Simulation summary

Crystal	System	Functional	Remark	Result
one F atom replacing one Si atom 0.4 Å under the Si-terminated (10-12) face of TaSi2	optimized geometry has F off its nominal site	r2SCAN+rVV10 on rescaled rev-vdW-DF2 geometries	the same calculation in rev-vdW-DF2 missed its lab check on pure metals	F_Si defect formation energy with chemical potentials fixed by gas-phase HF minus ½ H2 for F and the elemental solid for Si -0.94 eV; solute segregation energy (zero at the corresponding site 4.2 Å deep, negative where this site is more stable) -3.97 eV
CoAl(110) slab with one O atom substituted at the Co site 2.1 Å below its Al/Co-terminated surface	optimized geometry has O off its nominal site	BEEF-vdW on rescaled rev-vdW-DF2 geometries	the same calculation in rev-vdW-DF2 missed its lab check on pure metals; metastable, as the impurity lies over 1 eV lower away from the site	substitution energy with O referenced to gas-phase H2O minus H2 and Co to ferromagnetic bulk Co 1.60 eV; solute segregation energy (zero at the corresponding site 4.1 Å deep, negative where this site is more stable) -0.37 eV
Ni in place of one Co atom 3.8 Å below the Si-terminated CoSi2(111) surface	-	RPBE on rescaled rev-vdW-DF2 geometries	the same calculation in rev-vdW-DF2 missed its lab check on pure metals; the thin clean slab is slightly more stable with its upper planes slid	substitution energy (Ni taken from ferromagnetic solid Ni, Co returned to ferromagnetic solid Co) 0.02 eV
CoSi(100) slab with one Ru atom substituted at the Si site 3.0 Å below its Co/Si-terminated surface	-	rev-vdW-DF2	this method missed its lab check on pure metals; the clean slab may be magnetic	substitution energy E_sub (Ru on the Si site, elemental solid reference states) 2.61 eV
B in place of one Al atom in the top plane of the Al-terminated γ-TiAl(110) surface	indices of the four-atom cell	BEEF-vdW on rescaled rev-vdW-DF2 geometries	the same calculation in rev-vdW-DF2 missed its lab check on pure metals	substitutional incorporation energy (B source: gaseous BH3 minus 3/2 H2, Al sink: crystalline Al) 0.14 eV; solute segregation energy (zero at the corresponding site 5.5 Å deep, negative where this site is more stable) -0.64 eV
F in place of one Si atom 1.9 Å below the Si-terminated PtSi(011) surface	axes b < a < c	rev-vdW-DF2	this method missed its lab check on pure metals; metastable, as a structure with a displaced host atom lies over 1 eV lower	F_Si defect formation energy with chemical potentials fixed by gas-phase HF minus ½ H2 for F and the elemental solid for Si 2.96 eV; solute segregation energy (zero at the corresponding site 5.1 Å deep, negative where this site is more stable) 0.55 eV
substitutional As at a lattice site 3.9 Å below the stepped Ru(10-15) surface	-	r2SCAN+rVV10 on rescaled rev-vdW-DF2 geometries	the same calculation in rev-vdW-DF2 missed its lab check on pure metals	substitutional incorporation energy (As source: gaseous AsH3 minus 3/2 H2, Ru sink: crystalline Ru) 0.15 eV
Cl in place of one Si atom in the top plane of the Ni/Si-terminated NiSi(010) surface	axes b < a < c, Cl relaxes off the site	r2SCAN+rVV10 on rescaled rev-vdW-DF2 geometries	the same calculation in rev-vdW-DF2 missed its lab check on pure metals	Cl_Si defect formation energy with chemical potentials fixed by gas-phase HCl minus ½ H2 for Cl and the elemental solid for Si -0.69 eV; solute segregation energy (zero at the corresponding site 5.0 Å deep, negative where this site is more stable) -3.92 eV